formula	method	remark	base-10 logarithm of the forward reaction rate constant in s⁻¹ at 200 °C	base-10 logarithm of the forward reaction rate constant in s⁻¹ at 300 °C	base-10 logarithm of the forward reaction rate constant in s⁻¹ at 400 °C	base-10 logarithm of the per-site reverse rate constant in s⁻¹ at 300 °C and unit coverages	common logarithm of the reaction probability per molecule striking the surface from the gas at 300 °C
the reaction CH3CHCH2* → CH3CHCH* + H* on Cu(111)	harmonic transition-state theory on r2SCAN+rVV10//rev-vdW-DF2	the same calculation in rev-vdW-DF2 missed its lab check on barriers	1.0	3.1	4.6	5.8	-7.7